When Y12Bi3RhSe8 (space group C2/m) is calculated with RPBE, the adsorption energy of N by RPBE is -0.98 eV.
When the tantalum tungsten boride TaWB$_2$ (space group #11) is calculated with RPBE, the adsorption energy of N by RPBE is -1.13 eV.
When a (001) slab of scandium cobalt silicide ScCoSi (space group #129) is calculated with RPBE, the adsorption energy of N by RPBE is -0.87 eV.
We ran RPBE on the (010) surface of Th2Co2In (space group Cmmm) and found that its adsorption energy of N by RPBE is -1.09 eV.
We ran RPBE on the ordered YGe$_{0.5}$Si$_{0.5}$ (001) surface (space group #11) and found that its adsorption energy of N by RPBE is -0.71 eV.
We ran RPBE on a (001) slab of iron cobalt germanide Fe$_3$Co$_4$Ge (space group #123) (slab: large) and found that its adsorption energy of N by RPBE is -0.54 eV.
We ran RPBE on the Y$_3$GeSi$_4$ (010) surface (space group #38) and found that its adsorption energy of N by RPBE is -0.29 eV.
We ran RPBE on the (301) surface of NiRh8 (space group I4/mmm) and found that its adsorption energy of N by RPBE is -0.31 eV, its adsorption energy of O by RPBE is 0.34 eV and its adsorption energy of N less that of O by RPBE is -0.65 eV.
When the A15 SnMo$_3$ (110) surface (slab: large) is calculated with RPBE, the adsorption energy of N by RPBE is -1.12 eV, the adsorption energy of O by RPBE is -1.00 eV and the adsorption energy of N less that of O by RPBE is -0.12 eV.
We ran RPBE on a (0001) slab of tantalum tungsten silicide Ta$_7$WSi$_{16}$ (space group #152) and found that its adsorption energy of N by RPBE is -1.20 eV.
We ran RPBE on a (001) slab of Sc-Rh-Sn compound Sc$_4$Rh$_3$Sn (space group #123) and found that its adsorption energy of N by RPBE is -2.61 eV.
We ran RPBE on a (100) slab of Ca-Ho-Tl compound CaHoTl$_2$ (space group #123) and found that its adsorption energy of N by RPBE is -1.17 eV.